First-principles data

1. TiAl in P2/m: r²SCAN mean distance between the titanium site and the 12 closest atoms 2.882 Å